{"compound": "CH2 adsorbed on Mo(110) precovered with 2.3 acac per nm²", "system": "1.75 nm² cell, acac: acetylacetonate", "method": "r²SCAN+rVV10//rev-vdW-DF2", "remark": "the same calculation in rev-vdW-DF2 missed its lab check on clean surfaces; the layer rearranges into a lower form than its reference", "formation energy (reference species: CH₄(g), H₂(g)) [eV]": 0.38}